clean NiSi(010) slab (Miller indices referred to the Pnma cell with b shortest), surface Si atom (bonded to 4 Ni, and to N of the adsorbate; 0.1 Å above the adsorbate-free surface's top heavy atom) beside adsorbed atomic N, adsorbed at a surface density of 0.89 × 10¹⁴ per cm² | RPBE ΔSCF on r2SCAN+rVV10 geometries (remark: its lab check passed, but had no case like this; the thin slab distorts; the surface is metastable, as it has a lower form) | Si 2p3/2 core-level binding energy relative to E_F (calibrated against one experimental peak) 99.72 eV | Si 2p3/2 chemical shift referenced to the substrate's own Si 2p3/2 line 0.04 eV
amorphous Al2O3 surface bearing 7.2 OH groups per nm², reaction ethanedithiol → C2H5S2* + H* (by S-H scission; ethanedithiol = 1,2-ethanedithiol), 1.11 nm² surface unit cell | r2SCAN+rVV10 (remark: one patch of a glass that a learned potential made; the slab has a lower form) | Bader charge of the reacting Al atom at the transition state 2.58 e | Bader charge of the reacting O atom at the transition state -1.59 e | Bader charge of the reacting S atom at the transition state -0.58 e | Bader charge of the reacting H atom at the transition state 0.45 e
OH-terminated m-HfO2(-111) (terminal OH: 2.3 nm⁻², bridging OH: 2.3 nm⁻²), surface Hf atom (bonded to 7 O; 1.8 Å below the adsorbate-free surface's top heavy atom) beside reacted HBr (split into Br (on Hf) and H (on O)), adsorbed at a surface density of 0.76 × 10¹⁴ per cm² | r2SCAN+rVV10 (remark: other products may be lower) | smallest bond length d(Hf–O) 2.05 angstrom | longest Hf–O bond 2.29 angstrom
normal C-C bond near the interface between SiO2 and the polar faces of 4H-SiC (model 4), 1.1 Å into the 4H-SiC from interface 1, the Si face, (0001), of 4H-SiC against SiO2, at a site bonded to 1 C + 3 Si | HSE06 (remark: one site in one model; a metastable level; the defect moves or rebonds away from this site; this method missed its lab check) | ε_vert(+2 → +1) − E_VBM of 4H-SiC 1.56 eV | reorganization energy in the final charge state, q = +2 → +1 0.48 eV | ε_vert(+1 → +2) − E_VBM of 4H-SiC 0.49 eV | reorganization energy in the final charge state, q = +1 → +2 0.58 eV | offset ΔQ of the potential energy minima in the configuration coordinate diagram, +2/+1 0.9 amu^½ Å
wurtzite aluminium nitride (P63mc), Cl on the N site, most favourable atomic arrangement for each defect charge | r2SCAN (remark: not checked against measurements) | relaxation volume of the defect with charge +2, electron chemical potential at the VBM 12.2 Å³ | relaxation volume of the defect with charge +2, electron chemical potential at the CBM 25.7 Å³ | biaxial strain coefficient of the formation energy ((001) plane, tensile strain positive) in charge state +2, Fermi energy at the valence-band maximum -71 meV/% | dE_f/dε (uniaxial stress ∥ [100], tensile ε > 0, q = +2, E_F = E_VBM) -25 meV/%
gas-phase reaction CH3CH(CH3)OH → CH3CHOH + CH3 | rev-vdW-DF2//PBE0-D3(BJ) (remark: not checked against measurements) | ΔH_rxn at 298 K 348.4 kJ/mol
one N atom replacing one O atom in amorphous In-Ga-Zn oxide (In:Ga:Zn atomic ratio 2:1:2), oxygen position formerly bound to one zinc (2.01 Å) and three indium atoms (2.08, 2.19, 2.24 Å) | r2SCAN (remark: a learned potential made the glass; not checked against measurements, and a related check on crystals missed; one site in one model) | charge-state transition level (+1/−1) referenced to the VBM 0.73 eV
clean (110) surface of molybdenum, O atom (in O2Ru; bonded to Ru, and to 3 Mo of the surface; one of 2 alike) of reacted RuO4 (split into ORu (on Mo) and 3 × O (on Mo)), adsorbed at a surface density of 0.89 × 10¹⁴ per cm² | PBEsol ΔSCF on r2SCAN+rVV10 geometries (remark: not checked against measurements; other products may be lower) | O 1s binding energy shift relative to O bonded to Ru in gas-phase RuO4 (work function of the adsorbate-free surface added) -3.80 eV
C2H6_ad → C2H5_ad + H_ad on Al-terminated γ-TiAl (110) | RPBE//rev-vdW-DF2 (remark: not checked against measurements) | ΔE of reaction with adsorbates at infinite separation 0.43 eV
gas-phase reaction Sb(NMe2)3 + HF → SbF(NMe2)2 + HNMe2 | r2SCAN-D4//PBE0-D3(BJ) (remark: not checked against measurements) | heat of reaction at 298 K (ΔH, negative if exothermic) -76.0 kJ/mol
Pca2₁ ZrO2 with 18.8% Al on cation sites, compensated by vacancies on 4.69% of O sites, zero stress, single Zr26Al6O61 SQS, single domain, axis 1 ∥ long axis, axis 3 ∥ P (fluorite reference) | HSE06 (remark: not checked against measurements; the polar phase is strongly distorted) | elastic constant C11 246 GPa | elastic constant C22 331 GPa | elastic constant C33 365 GPa | elastic constant C23 135 GPa | elastic constant C13 78 GPa | elastic constant C12 133 GPa
the reaction CH3C(CH)NCHCHNC(CH3)CH3* → CH3C(CH)NCHCHNC(CH2)CH3* + H* on Al/Ni-terminated NiAl(110) | r2SCAN+rVV10//rev-vdW-DF2 (remark: not checked against measurements) | ΔE of reaction with adsorbates at infinite separation 0.07 eV
tetragonal (P42/nmc) HfO2 with Gd on 12.5% of the cation sites, Ge on 6.25% of the cation sites and compensating vacancies on 3.12% of the O sites, stress-free, one quasi-random Hf26Gd4Ge2O62 cell | r2SCAN+rVV10 (remark: the tetragonal cell is distorted, and is tetragonal only on average) | Bader charge of Gd (average) 2.22 e | Bader charge of Hf (average) 2.73 e | Bader charge of Ge (average) 2.50 e | Bader charge of O (average) -1.37 e
bare Ru(0001) surface versus a methylated amorphous SiO2 surface used to model SiOCH, with 2.8 Si-CH3 and 1.4 OH per nm², initial uptake of bis(ethylcyclopentadienyl)ruthenium after the inhibitor acetic acid (100 Pa; a full layer wherever it stays), precursor pressure of 10 Pa | transition-state theory on optB88-vdW//r2SCAN+rVV10 (no better than guessing on published processes) (remark: r2SCAN+rVV10 missed its lab check on sticking probabilities; first steps on ideal surfaces, not a film's selectivity; one patch of a glass that a learned potential made; the slab may have a lower form; this approach missed its lab check on selectivity; uptake on Ru(0001) is rough) | log10 of the ratio of the uptake rate on Ru(0001) to that on SiOCH at 150 °C -17.5 | log10 of the ratio of the uptake rate on Ru(0001) to that on SiOCH at 250 °C -15.3 | log10 of the ratio of the uptake rate on Ru(0001) to that on SiOCH at 350 °C -13.7
V_O near the a-Al2O3/bixbyite-In2O3(001) interface, 0.0 Å into the amorphous Al2O3 from interface 2, total charge 0, reaction: the O vacancy + H2 → 2 H on its cations | r2SCAN+rVV10 + transition-state theory with a kT/h prefactor (remark: one path at one site in one model; not checked against measurements) | log10 k_f (k_f in s⁻¹, ZPE-corrected) at 125 °C 10.8 | log10 k_f (k_f in s⁻¹, ZPE-corrected) at 400 °C 11.9 | log10 of the ZPE-corrected reverse rate constant in s⁻¹ at 125 °C 5.4 | log10 of the ZPE-corrected reverse rate constant in s⁻¹ at 400 °C 8.7
Al replacing Si in the Mo(110) / a-SiO2 / Mo(110) stack with 1.8 O atoms per nm² in excess, 3.2 angstrom from the electrode's outer atomic plane at interface no. 1, inside non-crystalline SiO2, bonding partners 4 O, 8.9×10¹³ per square centimetre | r2SCAN (remark: one site in one model; includes a wider rearrangement of the stack; only its sign was checked against measurements) | shift of the metal/oxide barrier for electrons (positive toward higher effective work function) 0.25 eV